Formula; Space group; Theory; Mean Bader basin volume (Rh) [Å³]; Mean Bader basin volume (Zn) [Å³]; Mean Bader basin volume (B) [Å³]
Rh18Zn11B8; #127; r²SCAN; 15.2; 10.9; 6.6